## Co2NiCu3Al6 [P1, no. 1], point defect Li_Cu (site 2 of 3), 1 in every 9 substituted
PBEsol results
electronic density of states near the Fermi level (within about 0.4 eV): 0.369 states/eV per atom
spin polarization near E_F: -0.58 %
largest atomic spin magnetic moment: 0.072 μB

## SrAg4Ge2(100) slab [Cmmm, no. 65], film thickness 6.6 Å
r2SCAN results
average nearest-neighbor distance: 2.679 Å
film thickness (nucleus to nucleus): 4.833 Å
minimum atomic pair distance r_min: 2.453 Å

## La3RhAg2In3 [P31m, no. 157], neutral point defect In_Ag, 27-atom supercell
r²SCAN+SOC results
electronic density of states near the Fermi level (within about 0.4 eV): 0.779 states/eV per atom

## Fe2PtPdNi2(110) slab [P4/mmm, no. 123], film thickness 5.6 Å
HSE06 results
remark: doubtful: it includes the strain energy of another functional's geometry
surface formation energy: 1.71 J/m²

## GaAlBi2 [R3m, no. 160], neutral point defect H_i, 28-atom supercell, referenced to the pure elements
PBEsol results
remark: doubtful
formation energy: 0.98 eV

## Ir5InAl4 [P4/mmm]
PET-MAD-S 1.6 (machine-learned potential) results
remark: without LO-TO splitting
highest-frequency Γ mode without LO–TO splitting: 435 cm-1

## NbWS4 [P2/m, no. 10]
r²SCAN+D3(BJ) results
mass density: 5.977 g cm⁻³
average nearest-neighbor distance: 2.430 Å
mean bond length at the Nb site for 6-fold coordination: 2.461 Å
mean bond length at the W site for 6-fold coordination: 2.424 Å

## SrAu10Zn2 [P-1], neutral Au vacancy (site 3 of 6), 26-atom cell, from the pure elements
HSE06 results
remark: doubtful: it includes the strain energy of another functional's geometry
formation energy: 0.76 eV

## CaMnF6 [C2/m, no. 12]
r²SCAN+rVV10 results
remark: doubtful
hole effective mass (harmonic mean over directions): 5.824 m_0

## InGa2NAs2 [Imm2, no. 44]
LDA results
electronic density of states near the Fermi level (within about 0.4 eV): 0.102 states/eV per atom

## MgGa2SiAs4(100) slab [I-42m, no. 121], film thickness 5.8 Å
SCAN results
remark: doubtful
workfunction: 4.62 eV

## Sn2PtS6 [C2/m, no. 12], 2D sheet, 1 layer thick
rev-vdW-DF2 results
electron affinity (EA): 5.06 eV

## Zr2Sn3S7Se3 [Cm, no. 8]
rVV10 results
ΔE_f: -0.88 eV per atom

## V5MnRu6 [Cmmm, no. 65]
PBEsol results
remark: not the ground state
compression modulus: 266 GPa

## Li2SnF6 [P321, no. 150]
PBEsol results
ΔE_f: -2.74 eV per atom

## Ti6RuSi11 [P1, no. 1], near configuration
PET-MAD-S 1.6 (machine-learned potential) results
energy change ΔE on forming the pair from isolated defects: -0.230 eV